DFT results

Task: estimate the transition-state theory on RPBE//r²SCAN+rVV10 result for the reaction O-SbBr2* + H2O → O-SbBr(OH)* + HBr (co-reactant's ligand exchange; following O-H* + SbBr3 → O-SbBr2* + HBr; the grafted Sb is bonded to one O of the surface) on hydroxylated (101) surface of α-cristobalite SiO2, 4.9 OH nm⁻², all single silanols (1.63 nm² surface cell) (remark: r2SCAN+rVV10 missed its lab check on barriers; a barrierless path may exist; a lower path may exist).
Answer: log10 of the reaction rate per free site in s⁻¹ from the gas at 1 Torr and 100 °C -6.2, log10 of the reaction rate per free site in s⁻¹ from the gas at 1 Torr and 200 °C -4.7, log10 of the reaction rate per free site in s⁻¹ from the gas at 1 Torr and 300 °C -3.7, log10 of the reaction rate per free site in s⁻¹ from the gas at 1 Torr and 400 °C -3.0 and log10 k_ads→TS (k in s⁻¹) at 100 °C 2.8